DFT results

HSE06 on r2SCAN geometries gives an In atom (bonded to 5 O and 1 H; to 6 O without the defect; 2.10 Å from the defect) at an O vacancy holding two H (charge 0; as two H on metals; the missing O was bonded to 3 In and 1 Zn; nearest metals Zn at 2.3 Å, In at 2.3 Å, In at 2.4 Å, In at 2.5 Å and In at 3.0 Å) in amorphous InGaZnO_x (In/Ga/Zn molar ratio 1/3/6) (remark: such values missed their lab check, which had only other elements; a learned potential made the glass) a quadrupole coupling C_Q of ¹¹⁵In of -146 MHz.
LAK on r2SCAN geometries gives a hydroxyl's H at interstitial H (charge +1) in amorphous form of InGaZnO4 (remark: such values missed their lab check, which had only other elements; a learned potential made the glass; some sites aren't minima in HSE06; some sites include a lasting rearrangement of the glass) a size of the quadrupole coupling C_Q of ²H (mean over 66 sites) of 0.238 MHz, a size of the quadrupole coupling C_Q of ²H (lowest of 66 sites) of 0.112 MHz, a size of the quadrupole coupling C_Q of ²H (highest of 66 sites) of 0.312 MHz and a scatter (1σ) of the size of the quadrupole coupling C_Q of ²H (over 66 sites) of 0.041 MHz.
PBEsol on HSE06 geometries predicts that the F–Sc complex (F_O–Sc_Hf) in polar orthorhombic HfO2 (Pca21) (charge +1, spin 1/2, on the O site with 3 Hf at a mean 2.10 Å, about C1 symmetry, nucleus: Hf with 7 O at 2.03 to 2.24 Å, 2.24 Å from the atom with the most spin) (remark: a lower, rearranged state exists; the electron may be partly the host's own; the isotropic part lacks core polarization) has an isotropic ¹⁷⁷Hf hyperfine coupling a of -11.8 MHz and an axial ¹⁷⁷Hf hyperfine coupling b (A∥ = a + 2b) of -0.34 MHz.
rev-vdW-DF2 predicts that SiH2Cl2* → SiHCl2* + H* on Ni/Si-terminated NiSi(111) with 1.7 preadsorbed CH2CHCH2 per nm² (slab area 1.16 × 10⁻¹⁴ cm² per cell) (remark: not checked against measurements) has a reaction energy (each species adsorbed separately) of -1.30 eV.